formula & case & theory & remark & core-level O 1s binding energy (from the vacuum level of the adsorbate-free surface, calibrated to one measured line) [eV] & core-level O 1s binding-energy shift (relative to the substrate's own line) [eV] & initial-state part of the O 1s shift (relative to the substrate's own line) [eV] & final-state (screening) part of the O 1s shift (relative to the substrate's own line) [eV] \\
\hline
α-cristobalite SiO$_{2}$(101) slab with single (Q3) silanols at a coverage of 4.9 nm⁻² & surface O atom (bonded to Si, and to Mo of the adsorbate; 0.1 Å above the adsorbate-free surface's top heavy atom) beside the adsorbed product of the step O-MoOCl3* + NH3 → O-MoOCl2(NH2)* + HCl (earlier: MoOCl4 binds at O-H and loses Cl as HCl), adsorbed at an areal density of 0.61/nm² & r2SCAN ΔSCF on r2SCAN+rVV10 geometries & its lab check passed, but had no case like this; the product may have lower forms & 537.31 & -0.66 & 0.30 & -0.96 \\